| Compound | Space group | System | Theory | Remark | Result | measured |
|---|---|---|---|---|---|---|
| CsRbLi4Br6 | C2/m | - | PBEsol | without LO-TO splitting | highest phonon wavenumber at q = 0 (without LO–TO splitting) 334 cm-1 | - |
| WS2 | - | sheet | PBE | - | CBM depth below vacuum 3.7 eV | - |
| HfVO4 | I-4m2 | - | PET-OMat-S (machine-learned potential) | - | average volume per atom 13 Å^3/atom | - |
| blue gold (AuIn2) | - | - | optB88-vdW | - | elastic stiffness constant C44 16.26 GPa; Hill-averaged Poisson ratio 0.363; longitudinal wave velocity of the polycrystalline aggregate 2.796 km s⁻¹; speed of sound (shear waves, polycrystal) 1.297 km s⁻¹; elastic-constant Debye temperature TD 148.7 K | Debye temperature 187 K |
| orthorhombic Sn2CGe | Pmm2, No. 25 | - | PET-OMAD-S (machine-learned potential) | without LO-TO splitting | highest phonon wavenumber at q = 0 (without LO–TO splitting) 621 cm-1 | - |
| Mo4Se3Te5 | Pm | +1% uniaxial strain along [010] | rVV10 | - | average volume per atom 25 Å^3/atom | - |
| tetragonal CoZnTe2 | P-4m2, No. 115 | +1.5% biaxial strain in the (001) plane | CHGNet 0.3.0+D3(BJ) (machine-learned potential) | - | average volume per atom 25 Å^3/atom | - |
| tetragonal Eu2SnTiO6 | P4/mmm, No. 123 | - | MACE-MPA-0 (machine-learned potential) | - | lowest zone-center optical phonon frequency (negative if imaginary) -43.94 cm-1 | - |
| Mo2SeTe3 | P3m1 | -0.5% biaxial strain in the (0001) plane | HSE06 | - | theoretical energy band gap 1.1 eV | - |
| NbZrCN | P4/mmm | - | r²SCAN | - | average DOS within approximately ±0.2 eV of the Fermi level 0.363 states/eV per atom; average band velocity magnitude at EF 7.836 10⁵ m/s; arithmetic mean of the Voigt and Reuss shear moduli 182.1 GPa; modulus of elasticity (Hill average) 449.7 GPa; elastic stiffness constant C11 539.1 GPa; elastic stiffness constant C12 208.0 GPa | - |
| orthorhombic ordered Ti0.5Hf0.5O2 | Cmmm, No. 65 | -0.8% biaxial strain in the (001) plane | SevenNet-l3i5 (machine-learned potential) | - | ΔE vs. the undeformed cell 1.595 meV atom⁻¹; half-trace of the in-plane stress tensor (compression negative) -2.758 GPa | - |
| cubic double perovskite Sr2CrWO6 | - | - | PBEsol | - | average DOS within approximately ±0.2 eV of the Fermi level 0.146 states/eV per atom; spin polarization near the Fermi level -100 %; highest spin moment of any atom 2.208 Bohr magnetons | - |
| TiMoCo4 | F-43m | - | EAM (force field) | - | average volume per atom 13 Å^3/atom | - |
| orthorhombic BaSrMn2O5 | Pmc21, No. 26 | no spin | PBE | - | average volume per atom 13 Å^3/atom | - |
| orthorhombic WRuIrCo | Pmmm, No. 47 | +1.5% uniaxial strain along [100] | MACE-MPA-0 (machine-learned potential) | - | lowest zone-center optical phonon frequency (negative if imaginary) 112.0 cm-1 | - |
| tetragonal ordered Ge0.75Si0.25 | P-4m2, No. 115 | -1.5% uniaxial strain along [100] | Tersoff (force field) | without LO-TO splitting | highest phonon wavenumber at q = 0 (without LO–TO splitting) 436 cm-1 | - |